Simulation summary

Calculations on the C primary knock-on atom (PKA) in SiC (silicon carbide) (F-43m, No. 216) (27.1 eV PKA bonded to 4 Si, 184-atom supercell, 0 K, recoil along [0.75 0.4 1], 54° from the direction to a bonded neighbor, impact parameter 1.0 Å relative to the C atom 2.9 Å ahead, single trajectory) with HSE06 on r2SCAN geometries (remark: not checked against measurements; run without spin, though a magnetic state lies lower) yield a stored energy of the relaxed damage of 11.54 eV. Calculations on the Ge primary knock-on atom (PKA) in Ge (germanium) (Fd-3m, No. 227) (primary knock-on atom with 4 bonds to Ge, given 17.2 eV of kinetic energy along [-1 -0.52 -0.09], 43° from head-on with a bonded neighbor, aimed 1.2 Å wide of the Ge atom 3.8 Å ahead, one 144-atom simulation at 0 K) with RPBE on r2SCAN geometries (remark: not checked against measurements) yield a stored energy of the relaxed damage of 4.58 eV. With r2SCAN, we obtain for the Ge primary knock-on atom (PKA) in ordered Si0.5Ge0.5 (F-43m, No. 216) (primary knock-on atom with 4 bonds to Si, given 17.2 eV of kinetic energy along [0.32 -0.48 1], 26° from head-on with a bonded neighbor, aimed 1.1 Å wide of the Si atom 2.2 Å ahead, one 144-atom simulation at 0 K) (remark: not checked against measurements) a stored energy of the relaxed damage of 7.02 eV. Calculations on the Al primary knock-on atom (PKA) in AlN (aluminum nitride) (P6_3mc, No. 186) (wurtzite, coordinated by 4 N, 192-atom supercell at 0 K, recoil direction about 3° from [11-20] and 33° from the direction to a bonded neighbor, impact parameter 0.2 Å with the Al atom 3.1 Å ahead, single trajectory at a recoil energy of 61.6 eV) with r2SCAN (remark: not checked against measurements) yield a stored energy of the relaxed damage of 9.56 eV. Calculations on the O primary knock-on atom (PKA) in MgO (magnesium oxide) (Fm-3m, No. 225) (24.8 eV PKA bonded to 6 Mg, 184-atom supercell, 0 K, recoil along [-0.24 -0.73 1], 37° from the direction to a bonded neighbor, impact parameter 0.7 Å relative to the O atom 2.9 Å ahead, single trajectory) with RPBE on r2SCAN geometries (remark: not checked against measurements) yield a stored energy of the relaxed damage of 9.67 eV. With PBEsol on r2SCAN geometries, we obtain for the Si primary knock-on atom (PKA) in Si3N4 (silicon nitride) (β-Si3N4 structure, bonded to 4 N, 182-atom cell at 0 K, kicked along [0.18 -0.36 0.18 -1], 49° from pointing at a bonded neighbour, on a line that passes 0.8 Å from the Si atom 4.1 Å ahead, one trajectory after a recoil of 67.5 eV) (remark: not checked against measurements) a stored energy of the relaxed damage of 9.00 eV. With RPBE on r2SCAN geometries, we obtain for the O primary knock-on atom (PKA) in HfO2 (hafnium oxide) (monoclinic baddeleyite structure, axes a < b < c, β = 99°, bonded to 4 Hf, 192-atom cell at 0 K, kicked along [1 0.07 0.37], 61° from pointing at a bonded neighbour, on a line that passes 0.9 Å from the O atom 2.8 Å ahead, one trajectory after a recoil of 27.1 eV) (remark: not checked against measurements) a stored energy of the relaxed damage of 4.96 eV. With r2SCAN, we obtain for the C primary knock-on atom (PKA) in C (carbon) (Fd-3m, No. 227) (primary knock-on atom with 4 bonds to C, given 56.3 eV of kinetic energy along [-1 -0.48 0.9], 16° from head-on with a bonded neighbor, aimed 0.4 Å wide of the C atom 1.5 Å ahead, one 184-atom simulation at 0 K) (remark: not checked against measurements; run without spin, though a magnetic state lies lower) a stored energy of the relaxed damage of 16.55 eV. Calculations on the Si primary knock-on atom (PKA) in SiO2 (silica) (α-quartz lattice, CN = 4 (O), N_atoms = 180, T = 0 K, angle of recoil to one of the atom's bond axes (toward that neighbor) ≈ 3°, to an outward bond vector = 3°, to the c axis = 109°, impact parameter b = 0.1 Å for O at 1.6 Å along the recoil direction, E_PKA = 29.7 eV, single run) with RPBE on r2SCAN geometries (remark: not checked against measurements) yield a stored energy of the relaxed damage of 9.13 eV. With RPBE on r2SCAN geometries, we obtain for the Al primary knock-on atom (PKA) in Al2O3 (alumina) (structure: corundum, PKA coordination: 6 O, cell: 190 atoms, temperature: 0 K, recoil angle to [0001]: ~3°, angle from head-on to a bonded neighbor: 46°, impact parameter: 0.1 Å (Al atom 2.6 Å ahead), recoil energy: 27.1 eV, one trajectory) (remark: not checked against measurements) a stored energy of the relaxed damage of 2.31 eV.